V4MgO10 [P-1]; r²SCAN+U; ΔEf -2.5 eV/atom
AuZnB4C16N16 [C2/m]; r²SCAN+rVV10; average volume per atom 15 Å³/atom
MgF2 [Pbcn], (001) surface; r²SCAN; specific surface energy 0.9 J m-2
FeSb3O7 [P21]; r²SCAN+rVV10; average volume per atom 13 Å³/atom
sodalite-type Al6Ca4O13; r²SCAN; clamped-ion permittivity ε∞ computed with the r2SCAN functional 2.60
HgCu2GeTe2Se2 [C2]; the study of doping limits (r²SCAN+rVV10, against HSE06's band edges); depth of the n-type pinning level below the bottom of the conduction band 0.02 eV; p-type dopability limit above the valence band edge -0.13 eV; doping limit (lesser of n-type and p-type) -0.13 eV
CaMg8Cu4 [I4/mmm]; r²SCAN; average volume per atom 19 Å³/atom
Nb3As [Pm-3n], (211)-oriented surface; the study of adsorption in HSE06 (starting from r²SCAN's structures); DFT-HSE06 adsorption energy of atomic oxygen -2.518 eV
pyrochlore Y2Ge2O7 [Fd-3m], (211) surface; r²SCAN (remark: a learned potential puts a cut that couldn't be used 0.36 J/m² lower); E_vac − E_CBM (semilocal DFT) 2.77 eV; semilocal ionization energy 6.87 eV
Ta2Ba2O7 [Cmcm]; r²SCAN+rVV10; density ρ 7.77 g/cm^3; signed distance to the hull of all other phases (positive above) 20 meV/atom; energy of cohesion 7.08 eV/atom
OsRuV2 [Fm-3m], (110)-oriented surface; RPBE; H adsorption energy (RPBE) -0.651 eV
ReTa3Lu12O28 [C2]; r²SCAN; density ρ 9.73 g/cm^3; signed distance to the hull of all other phases (positive above) 19 meV/atom; energy of cohesion 7.24 eV/atom
ordered Na2Se0.5S0.5 [P4/mmm]; DD-RSH-CAM; bandgap calculated with the DD-RSH-CAM functional 4.74 eV
Bi3LuO6 [R-3], gap: HSE06; the Bethe-Salpeter equation (on r²SCAN's bands, from HSE06's gap); excitation energy of the lowest bright exciton (using the HSE06 band gap) 3.20 eV
V4Ti2O9 [P-3c1]; r²SCAN; rigidity modulus 95 GPa; E 248 GPa
Ni3Zr2 [Fdd2]; r²SCAN; average energy of a set of vacancies 1.65 eV
Ti2Ge [I4/mmm]; r²SCAN; largest site-resolved magnetic moment 0.59 μB; saturation magnetic polarisation Js 0.00 T; Fermi-level spin polarization magnitude 0.00 %; FM stabilisation energy against the most favourable competing order -10 meV per magnetic atom
Pt8Co [I4/mmm]; r²SCAN; largest site-resolved magnetic moment 2.35 μB; saturation magnetic polarisation Js 0.37 T; Fermi-level spin polarization magnitude 16 %; FM stabilisation energy against the most favourable competing order 18 meV per magnetic atom
ZrBaN2 [P4/nmm]; r²SCAN; magnetic moment 0.0 μB per atom
CrTlTe2 [P-3m1], (0001)-oriented surface; r²SCAN; specific surface energy 0.2 J m-2
Sc5Se4 [I4/m]; r²SCAN+rVV10 (remark: the magnetic order is undecided); largest site-resolved magnetic moment 0.24 μB; saturation magnetic polarisation Js 0.00 T; Fermi-level spin polarization magnitude 0.00 %; FM stabilisation energy against the most favourable competing order -1 meV per magnetic atom
Hf2YB6 [P6/mmm], (10-13)-oriented surface; r²SCAN; vacuum work function 3.7 eV
Zn2GeTe4 [I-42m], (102)-oriented surface; r²SCAN+rVV10; specific surface energy 0.5 J m-2
InK3Sb2 [Ibam]; HSE06 with spin-orbit coupling; calculated bandgap 1.2 eV